DFT results

PtLi₂O₆H₆ (P3̄1m)
functional: r2SCAN+rVV10
D_calc: 5.23 g/cc
decomposition energy ΔEd (compound minus competing phases): 122 meV atom⁻¹
cohesive energy of the solid: 3.84 eV/atom